non-crystalline InGaZnO4, Ga atom (bonded to 4 O; 3.24 Å from the defect) at interstitial H (charge +1; as a hydroxyl; nearest metals Ga at 2.4 Å, Ga at 2.5 Å, Zn at 2.7 Å, Ga at 3.0 Å and Ga at 3.1 Å) | LAK on r2SCAN geometries (remark: such values missed their lab check; a learned potential made the glass) | ⁷¹Ga quadrupolar coupling constant C_Q 10.4 MHz